HSE06 hybrid DFT predicts that a Ge dopant on a Sn site (next to 2 Bi, 6 Sc and 4 Sn) in Sc2Sn3Bi (space group I4_1/amd) (1-in-12 replacement) has a density of states N(E) averaged over approximately E_F ± 0.4 eV of 0.376 states/eV per atom.